Computed values

[hybrid DFT (HSE06)] ZnIn2SnP4 (I-4): theoretical E_gap = 1.46 eV
[DFT (r2SCAN)] Sn2Co2Th (P4/nmm, tetragonal): theoretical E_gap = 0.00 eV
[hybrid DFT (HSE06)] Ag2HgSiSe2S2 (C2): theoretical E_gap = 1.26 eV
[DFT (r2SCAN)] Fe9Nb2Y (R-3m, rhombohedral): theoretical E_gap = 0.00 eV
[GW (G0W0@HSE06)] α-B2O3 (P3121, trigonal): theoretical E_gap = 10.78 eV [observed: band gap 9.0 eV (α, hexagonal)]
[hybrid DFT (HSE06)] NaSrTeF (P4/nmm): theoretical E_gap = 3.24 eV
[HSE06 with spin-orbit coupling] Bi3AcS6 (P21/m, monoclinic): theoretical E_gap = 1.36 eV
[r2SCAN+D4] P4Se5 (Pna21, orthorhombic): theoretical E_gap = 1.99 eV
[r2SCAN+U] NiGeB2O6 (R-3, rhombohedral): theoretical E_gap = 4.42 eV
[hybrid DFT (HSE06)] AgSbTe (Pnma, orthorhombic): theoretical E_gap = 0.15 eV
[r2SCAN+U] Fe4O5 (Cmcm, orthorhombic): theoretical E_gap = 0.96 eV
[hybrid DFT (HSE06)] beta-Mo2HfO8 (C2/c, monoclinic): theoretical E_gap = 4.38 eV
[hybrid DFT (HSE06)] SiPO5H (P21/c, monoclinic): theoretical E_gap = 8.01 eV
[hybrid DFT (HSE06)] Mg2Si2AsP3 (C2, monoclinic): theoretical E_gap = 1.93 eV
[hybrid DFT (HSE06)] Mg2GeSiN4 (Pc, monoclinic): theoretical E_gap = 4.89 eV
[GW (G0W0@r2SCAN)] BaTa2O6 (P-31m): theoretical E_gap = 6.67 eV [observed: BaTa2O6 (orthorhombic): band gap 4.1 eV]
[hybrid DFT (HSE06)] alpha-Li3BN2: theoretical E_gap = 4.67 eV
[hybrid DFT (HSE06)] NaLa2RuO6 (P21/c): theoretical E_gap = 2.73 eV
[DFT (r2SCAN)] B3 BeSe: theoretical E_gap = 3.13 eV [observed: band gap 4.2 eV]
[hybrid DFT (HSE06)] CaBa2SbO5F (I4mm, tetragonal): theoretical E_gap = 5.00 eV
[hybrid DFT (HSE06)] parawollastonite (CaSiO3) (P21/c): theoretical E_gap = 6.71 eV
[DFT (r2SCAN)] Pt2SrO6 (P-31m, trigonal), non-spin-polarized: theoretical E_gap = 0.00 eV
[hybrid DFT (HSE06)] NaPF6 (Fm-3m, cubic): theoretical E_gap = 9.89 eV
[DFT (r2SCAN)] CuPS (Pbcn): theoretical E_gap = 0.91 eV